Computed values

- orthorhombic ZrNiAl3 (space group Pnma): DFT (r2SCAN) electronic DOS at the Fermi energy 0.41 per eV per atom
- triclinic C10H9NO4 (space group P-1): r²SCAN+rVV10 N 2p electron count per atom (filled states) 1.9, mean energy of the filled nitrogen 2p states measured from the valence band edge -7.72 eV
- monoclinic Mn3Ga4 (space group C2/m): DFT (r2SCAN) mean Bader basin volume V_Bader of Mn 13.0 Å³, mean Bader basin volume V_Bader of Ga 17.4 Å³
- orthorhombic Ba2BiInS5 (space group Cmc21): r²SCAN+rVV10 elastic constant C11 94.9 GPa, elastic constant C12 29.3 GPa, elastic constant C13 38.5 GPa, elastic constant C22 62.9 GPa, elastic constant C23 33.5 GPa, elastic constant C33 61.4 GPa